First-principles data

## Nb3Ga/Si(110) contact
r2SCAN with HSE06 band edges results
remark: this method failed its lab check
E_c − E_F at the interface: 0.45 eV
E_F − E_v at the interface: 0.67 eV